{"formula": "In3Al4As7", "sg": "Cm", "case": "O substituting for As (site 1 of 7), 1 in 21", "xc": "hybrid DFT (HSE06)", "calculated gap between filled and empty levels [eV]": 0.000}
{"formula": "Ag2In2GeSe6", "sg": "Cc", "case": "Al substituting for Ge, 1 in 4", "xc": "DFT (LDA)", "calculated gap between filled and empty levels [eV]": 0.000}
{"formula": "Mg2CdZn3O6", "sg": "Pm", "case": "neutral magnesium vacancy (site 1 of 2), 24 atoms per supercell", "xc": "DD-RSH-CAM", "calculated gap between filled and empty levels [eV]": 1.580, "net spin moment of the cell [μB]": 2, "largest spin moment on one atom [μB]": 0.815}
{"formula": "wurtzite MgTe", "case": "cobalt on the magnesium site, 1 out of 24", "xc": "DFT (LDA)", "calculated gap between filled and empty levels [eV]": 0.510}
{"formula": "anti-ReO3 Cu3N", "case": "arsenic on the copper site, 8.33% As-doped", "xc": "rSCAN", "calculated gap between filled and empty levels [eV]": 0.000}
{"formula": "W9Mo2Si16", "sg": "C2", "case": "intermediate pair configuration", "xc": "hybrid DFT (HSE06)", "calculated gap between filled and empty levels [eV]": 0.000}
{"formula": "La2Zr2GeO9", "sg": "C2/m", "case": "phosphorus on the oxygen site (site 3 of 7), 1 out of 18", "xc": "DFT-PBEsol", "calculated gap between filled and empty levels [eV]": 0.101}
{"formula": "La2Zr2O7", "sg": "Fd-3m", "case": "Eu substituting for La, 1 in 8", "xc": "hybrid DFT (HSE06)", "calculated gap between filled and empty levels [eV]": 3.160, "net spin moment of the cell [μB]": 6, "largest spin moment on one atom [μB]": 5.970}